DFT results

Formula; Case; Functional; Remark; Result
Ne + V system (two neutral atoms in free space); lowest-energy electronic solution found, vs. two non-interacting atoms; scalar-relativistic r²SCAN; "not checked against measurements; r2SCAN's free V atom has a configuration that isn't the lowest in CCSD(T)"; "interatomic potential at 1.3 Å 12.43 eV; interatomic potential at 1.4 Å 7.740 eV; interatomic potential at 1.5 Å 4.776 eV; interatomic potential at 1.6 Å 2.929 eV; interatomic potential at 1.8 Å 1.101 eV; interatomic potential at 2 Å 0.431 eV"
Fe + Br system (two neutral atoms in free space); lowest-energy electronic solution found, vs. two non-interacting atoms; scalar-relativistic ωB97M-V; not checked against measurements; interatomic potential at 2 Å -2.492 eV
isolated system of two neutral calcium atoms; lowest-energy electronic solution found, vs. two non-interacting atoms; scalar-relativistic MP2; not checked against measurements; "interatomic potential at 1.2 Å 47.36 eV; interatomic potential at 1.3 Å 34.14 eV; interatomic potential at 1.4 Å 24.88 eV; interatomic potential at 1.5 Å 18.46 eV; interatomic potential at 1.8 Å 8.381 eV; interatomic potential at 2 Å 5.600 eV"
F + Au system (two neutral atoms in free space); lowest-energy electronic solution found, vs. two non-interacting atoms; scalar-relativistic PBE0; not checked against measurements; "interatomic potential at 1.2 Å 23.73 eV; interatomic potential at 1.3 Å 12.33 eV; interatomic potential at 1.4 Å 5.456 eV; interatomic potential at 1.5 Å 1.415 eV; interatomic potential at 1.6 Å -0.876 eV; interatomic potential at 1.8 Å -2.681 eV"
Ni + Rb system (two neutral atoms in free space); lowest-energy electronic solution found, vs. two non-interacting atoms; scalar-relativistic r²SCAN; not checked against measurements; "interatomic potential at 0.25 Å 10542.1 eV; interatomic potential at 0.3 Å 6933.6 eV; interatomic potential at 0.35 Å 4587.6 eV; interatomic potential at 0.4 Å 3173.2 eV; interatomic potential at 0.45 Å 2280.4 eV; interatomic potential at 0.5 Å 1664.6 eV"
K + Ru system (two neutral atoms in free space); lowest-energy electronic solution found, vs. two non-interacting atoms; scalar-relativistic CCSD(T); not checked against measurements; "interatomic potential at 2.4 Å -0.540 eV; interatomic potential at 2.6 Å -0.946 eV"
Ne + Pt system (two neutral atoms in free space); lowest-energy electronic solution found, vs. two non-interacting atoms; scalar-relativistic Hartree-Fock; not checked against measurements; "interatomic potential at 0.6 Å 636.9 eV; interatomic potential at 0.7 Å 369.2 eV; interatomic potential at 0.8 Å 224.5 eV"
an isolated pair of neutral Rb and Cs atoms; lowest electronic state found, relative to the separate atoms; scalar-relativistic Hartree-Fock; not checked against measurements; "interatomic potential at 1.4 Å 76.52 eV; interatomic potential at 1.5 Å 57.23 eV; interatomic potential at 1.6 Å 42.69 eV; interatomic potential at 1.8 Å 24.01 eV; interatomic potential at 2 Å 13.80 eV; interatomic potential at 2.2 Å 8.077 eV"